[r2SCAN+rVV10] TeSe (P1, No. 1), at 600 K: frequency below which heat is carried (50%) = 29 cm-1, frequency below which heat is carried (90%) = 54 cm-1
[r²SCAN] Mg2SiO4 (Cmc21), at 600 K: frequency below which heat is carried (50%) = 135 cm-1, frequency below which heat is carried (90%) = 451 cm-1
[r²SCAN] Sr2AgSbO6 (P21/c, No. 14), at 300 K: frequency below which heat is carried (50%) = 58 cm-1, frequency below which heat is carried (90%) = 178 cm-1
[r²SCAN] AgTeO4 (P21/c, No. 14), at 300 K: frequency below which heat is carried (50%) = 69 cm-1, frequency below which heat is carried (90%) = 170 cm-1